At the HSE06+D3 level, a two-dimensional crystal of Sc₂Se₃ (two layers, parallel, Se over Sc) shows a lattice parameter a of 3.859 angstrom, an average nearest-neighbor distance of 2.647 angstrom, an out-of-plane distance between the outermost atoms of 15.91 angstrom and a centre-to-centre interlayer spacing of 9.684 angstrom.

At the r²SCAN level, SrMg2Au (space group Cmcm) shows a volume of 26.2 Å^3/atom.

At the r2SCAN+D3(BJ) level, InAlSe₃ (space group R3m, no. 160) shows a directionally averaged hole effective mass (harmonic mean) of 0.813 m₀.

At the r²SCAN level, FeNiPd₃Au (space group Pmmm, no. 47) (1 + 1 superlattice) shows a density of states within about 0.4 eV of the Fermi energy of 0.705 states/eV per atom, a spin polarization near the Fermi level of -53.87 % and a largest single-site spin moment (m_max) of 3.424 μ_B.

As measured, GaN (P63mc) has a bulk modulus of 210 GPa (wurtzite, Brillouin scattering). At the PET-MAD-S 1.6 (machine-learned potential) level, hexagonal GaN shows a bulk modulus of 189 GPa.

At the PBEsol level, LuScNi₂Al₄ (space group Amm2, no. 38) (1 + 1 superlattice) shows a density of states within about 0.4 eV of the Fermi energy of 0.447 states/eV per atom.

According to MACE-MPA-0 (machine-learned potential), La₂Ir₃NiAs₂P₂ (space group P2, no. 3) (2 + 2 superlattice) has a bulk modulus of 131 GPa.

According to r²SCAN, TiNbC (space group P-3m1) (2 + 2 superlattice) has a volume of 13.7 Å^3/atom.

According to HSE06, ordered AlAs₀.₅P₀.₅ (space group P3̄m1, no. 164) (2 + 2 superlattice) has a computed E_g of 0.00 eV.

At the PBEsol level, Co₄NiPt (space group Pmn2₁, no. 31) (2 + 2 superlattice) shows an enthalpy of formation of -0.03 eV atom⁻¹.

According to rev-vdW-DF2, Bi₂Se₂ICl (space group P3m1, no. 156) (1 + 1 superlattice) has a volume of 32.2 Å^3/atom.

According to rSCAN, LaZrMn₄ (space group F4̄3m, no. 216) (1 + 1 superlattice) has a net magnetic moment μ of 2.06 μB per atom.

According to r2SCAN+D3(BJ), Sn₄S₅Se₂Te (space group P3m1, no. 156) has a density of states within about 0.4 eV of the Fermi energy of 0.139 states/eV per atom.

Experimentally, Ag3Sn (Pmmn) has a density of 9.83 g/cm³ (aged filings). At the r²SCAN level, Ag3Sn (space group Imm2) shows a lattice parameter a of 3.152 angstrom, a b of 9.450 angstrom, a unit cell dimension c of 5.113 angstrom, a density of 9.646 g cm⁻³, an average nearest-neighbor distance of 2.914 angstrom and an average bond length from Ag to its 12 closest atoms of 2.999 angstrom.

According to PET-OMAD-S (machine-learned potential), MgHf₂In (space group P4/mmm, no. 123) has a volume of 20.7 Å^3/atom.

At the PET-OMAD-S (machine-learned potential) level, KInSb (space group C2/m, no. 12) shows a volume of 35.4 Å^3/atom.

According to SevenNet-0 (machine-learned potential), La₂C₂N₄BrCl (space group Pm, no. 6) (1 + 1 superlattice) has an enthalpy of formation of -1.29 eV atom⁻¹.

According to OFR2, MnCoFe6Pd2Ni2 (space group Pm) (1 + 1 superlattice) has a density of states within about 0.4 eV of the Fermi energy of 0.975 states/eV per atom, a spin polarization near the Fermi level of -32.43 % and a largest single-site spin moment (m_max) of 2.774 μ_B.

At the SevenNet-0 (machine-learned potential) level, Ti10VCr (space group P-62m) (1 + 1 superlattice) shows an enthalpy of formation of 0.02 eV atom⁻¹.

According to r²SCAN, Ba₂ScBiN₆ (space group P4/mmm, no. 123) (1 + 1 superlattice) has a volume of 16.1 Å^3/atom.

At the LDA level, NbFeCo₄ (space group F4̄3m, no. 216) shows a density of states within about 0.4 eV of the Fermi energy of 1.355 states/eV per atom, a spin polarization near the Fermi level of -49.94 % and a largest single-site spin moment (m_max) of 2.500 μ_B.

According to PET-MAD-S 1.6 (machine-learned potential), HfTiGe4 (space group Amm2) has an enthalpy of formation of -0.44 eV atom⁻¹.

According to PET-OMat-S (machine-learned potential), Hf₂WAl₂Ga (space group C2/m, no. 12) has an enthalpy of formation of -0.34 eV atom⁻¹.

At the HSE06 level, a two-dimensional crystal of PbZnSe₂ (remark: doubtful) shows an electron affinity χ of 2.27 eV.